Calculated properties

## F occupying the oxygen site in a-InGaZnO4 cooled from the melt at 270 K/ps, at an O site originally bonded to Ga at 1.83 Å, Zn at 2.02 Å, In at 2.14 Å, In at 2.21 Å
HSE06 (relaxed in HSE06) results
remark: a learned potential made the glass; not checked against measurements; one site in one model; includes a lasting rearrangement of the glass
E_CBM - E(+1/-1): -0.58 eV